{"formula": "hydroxylated α-cristobalite SiO2(101) (single silanols, 4.9 OH/nm²)", "case": "C atom (in a molecule with no bond to the surface; bonded to 3 H and N; one of 4 alike) of intact adsorbed W(NtBu)2(NMe2)2, surface coverage 0.61 nm⁻²", "xc": "r2SCAN ΔSCF on r2SCAN+rVV10 geometries", "remark": "its lab check passed, but had no case like this", "EB(C 1s) (adsorbate-free surface E_vac = 0, calibrated to one experimental line) [eV]": 290.85}
{"formula": "(111) facet of In2O3 in the bixbyite structure, hydroxylated to 3.4 bridging OH per nm²", "case": "C atom (in C5HF6O2; bonded to H and 2 C) of reacted hexafluoroacetylacetone (enol) (split into C5HF6O2 (on In) and H (on O)), surface coverage 0.56 nm⁻²", "xc": "PBEsol ΔSCF on r2SCAN+rVV10 geometries", "remark": "its lab check passed, but had no case like this; other products may be lower", "EB(C 1s) (adsorbate-free surface E_vac = 0, calibrated to one experimental line) [eV]": 289.33}
{"formula": "bare Si(100), with buckled dimers (p(2×2))", "case": "C atom (in C12H29N3Ta; bonded to 2 H, N and C; one of 4 alike) of reacted Ta(NtBu)(NEt2)3 (split into C12H29N3Ta (on Si) and C4H10N (on Si)), coverage 0.42 per nm²", "xc": "HSE06 ΔSCF on r2SCAN+rVV10 geometries", "remark": "its lab check passed, but had no case like this; other products may be lower", "EB(C 1s) (adsorbate-free surface E_vac = 0, calibrated to one experimental line) [eV]": 291.45}
{"formula": "bare, unpassivated (1-102) surface of the α polymorph of Al2O3", "case": "C atom (bonded to 3 H and C) of intact adsorbed acetic acid, surface coverage 0.82 nm⁻²", "xc": "PBEsol ΔSCF on r2SCAN+rVV10 geometries", "remark": "at best metastable, as a reacted form is lower", "EB(C 1s) (adsorbate-free surface E_vac = 0, calibrated to one experimental line) [eV]": 290.46}
{"formula": "AlN(0001) with 0.75 F per top-layer Al atom", "case": "C atom (bonded to 3 H and Al) of intact adsorbed AlMe2Cl, surface coverage 1.00 nm⁻²", "xc": "PBEsol ΔSCF on r2SCAN+rVV10 geometries", "remark": "its lab check passed, but had no case like this; the slab has an unscreened polarization field; the slab's own field lowers the top's lines by roughly 0.55 eV against the substrate's; at best metastable, as a reacted form is lower; a bond of the surface opens", "EB(C 1s) (adsorbate-free surface E_vac = 0, calibrated to one experimental line) [eV]": 289.69}
{"formula": "amorphous HfO2 with 6.7 OH per nm²", "case": "C atom (in C4H12HfN2; bonded to 3 H and N; one of 4 alike) of the adsorbed product of the step O-H* + O-Hf(NMe2)3* → (O)2Hf(NMe2)2* + HNMe2 (earlier: Hf(NMe2)4 binds at O-H and loses NMe2 as HNMe2), coverage 0.84 per nm²", "xc": "PBEsol ΔSCF on r2SCAN+rVV10 geometries", "remark": "its lab check passed, but had no case like this; one small patch, and a learned potential made the glass; the product may have lower forms", "EB(C 1s) (adsorbate-free surface E_vac = 0, calibrated to one experimental line) [eV]": 289.56}
{"formula": "adsorbate-free Ge(100) with buckled Ge-Ge dimers in a p(2×2) arrangement", "case": "C atom (bonded to 3 H and C; one of 2 alike) of intact adsorbed AlMe2(OiPr), surface coverage 0.78 nm⁻²", "xc": "HSE06 ΔSCF on r2SCAN+rVV10 geometries", "remark": "its lab check passed, but had no case like this", "EB(C 1s) (adsorbate-free surface E_vac = 0, calibrated to one experimental line) [eV]": 289.43}
{"formula": "bare InP(110)", "case": "C atom (in CH3; bonded to 3 H, and to In of the surface) of the adsorbed product of the step InMe3 → InMe2* + Me*, coverage 0.68 per nm²", "xc": "HSE06 ΔSCF on r2SCAN+rVV10 geometries", "remark": "its lab check passed, but had no case like this; the product may have lower forms", "EB(C 1s) (adsorbate-free surface E_vac = 0, calibrated to one experimental line) [eV]": 287.82}
{"formula": "W(110), with half a layer of O in threefold hollows (2×1)", "case": "C atom (in C2H6N; bonded to 3 H and N; one of 2 alike) of the adsorbed product of the step SiMe3(NMe2) → SiMe3* + NMe2*, coverage 0.88 per nm²", "xc": "PBEsol ΔSCF on r2SCAN+rVV10 geometries", "remark": "its lab check passed, but had no case like this; the product may have lower forms", "C 1s binding energy (referenced to the Fermi level, calibrated to one measured line) [eV]": 285.16}
{"formula": "bare Al(111)", "case": "C atom (in C11H10Co2O5; bonded to H, C and 2 Co) of the adsorbed product of the step CCTBA → CO* + C11H10Co2O5* (CCTBA dissociates at its Co-C bond), coverage 0.91 per nm²", "xc": "r2SCAN ΔSCF on r2SCAN+rVV10 geometries", "remark": "its lab check passed, but had no case like this; the product may have lower forms; a charge-transfer final state, so the main line may lie higher", "C 1s binding energy (referenced to the Fermi level, calibrated to one measured line) [eV]": 284.23}
{"formula": "(0001)-oriented β-Si3N4 with surface concentrations of 6.0 × 10¹⁴ NH2/cm² and 6.0 × 10¹⁴ NH/cm²", "case": "C atom (in a molecule with no bond to the surface; bonded to 3 H and C; one of 4 alike) of intact adsorbed Zr(NEtMe)4, surface coverage 0.67 nm⁻²", "xc": "PBEsol ΔSCF on r2SCAN+rVV10 geometries", "remark": "its lab check passed, but had no case like this", "EB(C 1s) (adsorbate-free surface E_vac = 0, calibrated to one experimental line) [eV]": 289.26}
{"formula": "clean Co(0001) surface", "case": "C atom (bonded to 3 H, and to 2 Co of the surface) of intact adsorbed AlMe2Cl, surface coverage 1.19 nm⁻²", "xc": "PBEsol ΔSCF on r2SCAN+rVV10 geometries", "remark": "its lab check passed, but had no case like this; partly dissociated, with a bond stretched by over 18%; at best metastable, as a reacted form is lower", "C 1s binding energy (referenced to the Fermi level, calibrated to one measured line) [eV]": 284.09}